* MoS2Te2Ti, freestanding sheet: r²SCAN+rVV10 (remark: doubtful) work function 4.82 eV